- H-phase Ti₂CS, (112̄0) surface plane, d_slab = 4.7 Å: GGA-PBEsol work function 3.89 eV
- ZrS₂ (P3̄m1, #164): HSE06@PBE computed smallest valence-to-conduction band gap at the same k-point 2.569 eV